Simulation summary

compound  space group  method  shortest bond length from Si to its first coordination sphere [Å]  first-shell Si bond distance (max.) [Å]
GeO4Si  Pc  LDA  1.620  1.626
Ge3N8Si3  Pm  PBE  1.729  1.781
Ni3RuSi4  Pm  PBE  2.299  2.637
MoSi4W  P2  PBEsol  2.549  2.674
YLuSi2O7  C2  PBEsol  1.633  1.642
Ni2PdPtSi4  Pm  r²SCAN  2.338  2.708
Ge5Si3  Cm  r²SCAN  2.375  2.409
Ti2CoPtSi2  P21/m  PBEsol  2.241  2.725
GeN4SiSn  Pm  PBE  1.717  1.824
GeN8Si5  Pm  PBE  1.725  1.767
CoNiSi4  C2/m  PBEsol  2.278  2.706
GeO8SiSn2  Pm  PBEsol  1.759  1.905
Ge2NiPt3Si2  Pm  PBEsol  2.346  2.834
MgN4Si2Zn  P2_1  PBE  1.741  1.773
CoGeIrSi  P2_1  PBE  2.406  3.084
GeO6Si2  C2  r²SCAN  1.614  1.624
HfSi8Ti2Zr  Cm  PBE  2.408  3.127
Ni7PtSi8  Cm  PBE  2.274  2.808
Ni3PdSi4  Pm  PBE  2.258  2.767
GeN8Si3Sn2  Pm  PBEsol  1.724  1.795
GeSiSn  C2/m  PBEsol  2.348  2.588
Ge3Pd4Si  P2_1/m  r²SCAN  2.425  2.906
N8Si5Zr  Pm  PBE  1.693  1.830
CoNi3Si8  C2/m  PBEsol  2.288  2.691
Sn5Si3  Cm  r²SCAN  2.586  2.668
Ge13Si3  Cm  PBE  2.432  2.459
SnGeSi2O8  C2  r²SCAN  1.623  1.627
CoNi2PdSi8  Cm  r²SCAN  2.291  2.942
CoGePt3Si3  Pm  r²SCAN  2.316  2.745
GeHf2Ni2Si3  Pm  PBE  2.305  2.367
PtPd3Si4  Pm  r²SCAN  2.415  2.805
O6Si2Ti  C2  PBE  1.632  1.636